Computed values

When the gas-phase dissociation TaCl4(dmae)⁻ → TaCl4⁻ + dmae (dmae: 2-dimethylaminoethoxo) is calculated with ωB97M-V//ωB97X-D3(BJ) (remark: not checked against measurements; the double hybrid and the other functionals disagree; a ground state's spin is unsure), the 0 K dissociation energy is 5.03 eV. We ran ωB97M-V//ωB97X-D3(BJ) on the gas-phase dissociation ZnH(NiPr2)⁺ → ZnH + NiPr2⁺ (rearranged) (remark: not checked against measurements) and found that its 0 K dissociation energy is 0.97 eV. We ran ωB97M-V//ωB97X-D3(BJ) on the gas-phase dissociation FeCpH(CO)⁺ (rearranged) → FeCp(CO) + H⁺ (remark: not checked against measurements) and found that its 0 K dissociation energy is 8.84 eV. We ran ωB97M-V//ωB97X-D3(BJ) on the gas-phase dissociation C2F5Cl⁻ (much stretched) → CF2Cl + CF3⁻ (parent molecule: chloropentafluoroethane) (remark: not checked against measurements) and found that its 0 K dissociation energy is 2.79 eV. When the gas-phase dissociation AcOMe⁻ (in loosely held pieces) → CH3CO⁻ + OCH3 (parent molecule: methyl acetate) is calculated with ωB97M-V//ωB97X-D3(BJ) (remark: not checked against measurements; the ion is at best metastable), the 0 K dissociation energy is 3.45 eV. We ran ωB97M-V//ωB97X-D3(BJ) on the gas-phase reaction Zn(SiCl<sub>3</sub>)Cl⁻ → ZnCl⁻ + SiCl<sub>3</sub> (remark: not checked against measurements) and found that its 0 K dissociation energy is 2.26 eV. When the gas-phase dissociation n-C3F7I⁻ → C2F5⁻ + CF2I (parent molecule: heptafluoro-1-iodopropane) is calculated with ωB97M-V//ωB97X-D3(BJ) (remark: not checked against measurements), the 0 K dissociation energy is 3.25 eV. When the gas-phase dissociation IrCp(CO)(NH3)⁻ (in loosely held pieces) → Ir(CO)(NH3)⁻ + Cp is calculated with ωB97M-V//ωB97X-D3(BJ) (remark: not checked against measurements), the 0 K dissociation energy is 3.02 eV. We ran ωB97M-V//ωB97X-D3(BJ) on the gas-phase dissociation GaMe2(NC4H8)⁻ → GaMe2⁻ + NC4H8 (ligand: pyrrolidino) (remark: not checked against measurements; the ion is at best metastable) and found that its 0 K dissociation energy is 2.18 eV. When the gas-phase dissociation RhCp(CO)⁺ → RhCp⁺ + CO is calculated with ωB97M-V//ωB97X-D3(BJ) (remark: not checked against measurements), the 0 K dissociation energy is 1.52 eV. When the gas-phase dissociation nPrCHO⁺ → CH3CH2CH2CO + H⁺ (parent molecule: butanal) is calculated with ωB97M-V//ωB97X-D3(BJ) (remark: not checked against measurements), the 0 K dissociation energy is 7.50 eV. We ran ωB97M-V//ωB97X-D3(BJ) on the dissociation of gas-phase InH<sub>2</sub>⁺ into InH⁺ and H (remark: not checked against measurements) and found that its 0 K dissociation energy is 2.82 eV. We ran ωB97M-V//ωB97X-D3(BJ) on the gas-phase dissociation SnCl3(StBu)⁺ → SnCl2(StBu)⁺ + Cl (remark: not checked against measurements) and found that its 0 K dissociation energy is 2.09 eV. We ran ωB97M-V//ωB97X-D3(BJ) on H⁺ elimination from AlH<sub>3</sub>(NH<sub>3</sub>)⁺ in vacuum to yield AlH<sub>2</sub>(NH<sub>3</sub>) (remark: not checked against measurements) and found that its 0 K dissociation energy is 8.38 eV. We ran ωB97M-V//ωB97X-D3(BJ) on the gas-phase dissociation SiH3Me⁺ → SiH2Me + H⁺ (remark: not checked against measurements) and found that its 0 K dissociation energy is 7.00 eV. We ran ωB97M-V//ωB97X-D3(BJ) on the gas-phase dissociation Si(nPr)Cl⁺ → Si(nPr)⁺ + Cl (remark: not checked against measurements) and found that its 0 K dissociation energy is 2.89 eV.